Simulation summary

We ran r2SCAN+rVV10 on the Cu3Au (111)–TiO2 (101) (anatase structure) interface (remark: this method failed a lab check: a work of adhesion's change between two substrates) and found that its interface separation energy is 0.680 J/m2, its work of adhesion (limited to the metal's work of cohesion) is 0.678 J/m2 and its angle of contact is 126 degrees.
We ran r2SCAN+rVV10 on the cubic RbI (100)/cubic GaAs (100) interface, coincidence cell 2 and found that its work of separation per unit area is 0.261 J/m2, its smallest cross-interface atomic separation is 2.87 Å and its interfacial dipole energy is -0.921 eV.
We ran r2SCAN+rVV10 on the tetragonal SnO (001)/rock-salt LiF (100) interface and found that its work of separation per unit area is 0.229 J/m2, its smallest cross-interface atomic separation is 3.22 Å and its interfacial dipole energy is 0.176 eV.
We ran r2SCAN+rVV10 on the cubic GeTe (100)/6H SiC (10-10) interface and found that its work of separation per unit area is 2.62 J/m2, its smallest cross-interface atomic separation is 2.05 Å and its interfacial dipole energy is 0.0124 eV.
We ran r2SCAN+rVV10 on the trigonal BaMg2As2 (10-11)/orthorhombic BaH2 (001) interface, coincidence cell 2 and found that its work of separation per unit area is 0.664 J/m2, its smallest cross-interface atomic separation is 1.93 Å and its interfacial dipole energy is 0.971 eV.
We ran r2SCAN+rVV10 on the cubic Sc3InN (110)/monoclinic As2Se3 (010) interface (remark: this method failed a lab check: work of separation) and found that its work of separation per unit area is 2.53 J/m2.
When P21/c SrBiO3(011) on 4H SiC(0001)A, fit 2 is calculated with r2SCAN+rVV10, the work of separation per unit area is 4.81 J/m2, the smallest cross-interface atomic separation is 1.62 Å and the interfacial dipole energy is -0.496 eV.
We ran r2SCAN+rVV10 on I4/mmm TaNi2(110) on Pm-3m NdB6(111) and found that its work of separation per unit area is 2.99 J/m2, its smallest cross-interface atomic separation is 2.00 Å and its ΔΦ (TaNi2 relative to NdB6) is 0.811 eV.
We ran r2SCAN+rVV10 on the Cd (0001)–NaCl (001) (rock salt structure) interface (remark: this method failed a lab check: a work of adhesion's change between two substrates) and found that its interface separation energy is 0.270 J/m2, its work of adhesion (limited to the metal's work of cohesion) is 0.267 J/m2 and its angle of contact is 115 degrees.
We ran r2SCAN+rVV10 on the fcc Pd (110)/tetragonal LuVO4 (100) interface (remark: this method failed a lab check: work of separation) and found that its work of separation per unit area is 1.02 J/m2.
We ran r2SCAN+rVV10 on P21/c Pb2O3(100) on Pnma Sb2S3(100) and found that its work of separation per unit area is 0.380 J/m2, its smallest cross-interface atomic separation is 2.05 Å and its interfacial dipole energy is -0.986 eV.
When the cubic SrHg (110)/fcc Cu (111) interface, coincidence cell 4 is calculated with r2SCAN+rVV10, the work of separation per unit area is 2.07 J/m2, the smallest cross-interface atomic separation is 2.58 Å and the ΔΦ (SrHg relative to Cu) is -1.93 eV.